| crystal | space group | functional | reflectance (450 nm) [%] | reflectance (550 nm) [%] | reflectance (633 nm) [%] | reflectance (650 nm) [%] |
|---|---|---|---|---|---|---|
| Ta-Ru compound Ta3Ru | P4/mmm | r²SCAN | 52 | 54 | 57 | 58 |
| Ba5LaIn6 | Immm | r²SCAN | 55 | 59 | 59 | 60 |
| Cu-Ag-Zn compound Cu2AgZn | Pmmn | r²SCAN | 65 | 83 | 89 | 90 |
| La2PdZn3 | Pmm2 | r²SCAN | 51 | 60 | 66 | 68 |
| ordered Hf0.375Zr0.625N | R-3m | r²SCAN | 82 | 92 | 94 | 95 |
| Lu-Cu-Ga compound LuCuGa2 | Cmcm | r²SCAN | 53 | 59 | 57 | 57 |
| La-Pd-Cu compound LaPdCu4 | P-6m2 | r²SCAN | 49 | 51 | 56 | 56 |
| PdTi3Te6 | R-3 | r²SCAN | 43 | 43 | 41 | 43 |
| LaPd3Si | Imma | r²SCAN | 49 | 53 | 55 | 56 |
| Mg-Ag-In compound Mg2Ag6In | P4_2/mnm | r²SCAN | 70 | 71 | 74 | 75 |
| La-Y-Ir compound LaYIr4 | F-43m | r²SCAN | 59 | 62 | 70 | 70 |
| Ca-La-Ru compound CaLa2Ru | C2/m | r²SCAN | 52 | 52 | 52 | 52 |
| Au-Zn-Ga compound Au8Zn5Ga | I-4 | r²SCAN | 81 | 84 | 87 | 87 |
| Ba3Al2Ge4 (barium aluminum germanide) | C2/m | r²SCAN | 49 | 48 | 47 | 47 |
| Zr2SiAs3 | P-4m2 | r²SCAN | 51 | 49 | 49 | 49 |
| Sr-Ag-Zn compound Sr2AgZn | P2_1/m | r²SCAN | 58 | 68 | 69 | 69 |
| Nb-V-Mo compound Nb2V5Mo4 | P-1 | r²SCAN | 56 | 60 | 61 | 62 |
| Sc6P5 (scandium phosphide) | C2/m | r²SCAN | 43 | 43 | 42 | 41 |
| Ba-Pt-Zn compound Ba3Pt8Zn | R3m | r²SCAN | 49 | 57 | 57 | 57 |
| Ce2Mo2C3 (cerium molybdenum carbide) | C2/m | r²SCAN | 46 | 48 | 48 | 50 |
| Ti-Co-Ir compound Ti6Co2Ir | Immm | r²SCAN | 56 | 58 | 58 | 59 |
| RhGaGe (rhodium gallium germanide) | F-43m | r²SCAN | 51 | 44 | 54 | 59 |
| La-Au-Ga compound La2AuGa | P2_1/m | r²SCAN | 50 | 59 | 56 | 55 |
| Sr-Mg-Ag compound Sr2MgAg2 | C2/m | r²SCAN | 69 | 72 | 74 | 74 |